DFT results

Cs3Au2I [C2/m, no. 12], ordered C2/m structure; PET-MAD-S 1.6 (machine-learned potential); shear modulus (Hill average): 5.06 GPa; Young's modulus (Hill average): 12.75 GPa; highest zone-centre vibration of the computed cell: 71.32 cm⁻¹; energy relative to the Immm order: -2.124 meV/atom; Poisson's ratio (Hill average): 0.259; longitudinal speed of sound in a polycrystal: 1.757 km/s
VTaFe4 [F-43m, no. 216]; SevenNet-0 (machine-learned potential); shear modulus (Hill average): 58.23 GPa; Young's modulus (Hill average): 155.4 GPa; elastic constant C11: 230.2 GPa; elastic constant C12: 119.1 GPa; elastic constant C44: 60.09 GPa; Poisson's ratio (Hill average): 0.334
MnRhCoGe [F-43m, no. 216]; MACE-MPA-0 (machine-learned potential); shear modulus (Hill average): 53.15 GPa; Young's modulus (Hill average): 146.7 GPa; elastic constant C11: 235.4 GPa; elastic constant C12: 188.9 GPa; elastic constant C44: 91.61 GPa; Poisson's ratio (Hill average): 0.380
Mg3S2Te [P63mc, no. 186]; SevenNet-0 (machine-learned potential); shear modulus (Hill average): 16.12 GPa; Young's modulus (Hill average): 43.08 GPa; elastic constant C11: 68.87 GPa; elastic constant C12: 35.56 GPa; elastic constant C13: 30.97 GPa; elastic constant C33: 62.48 GPa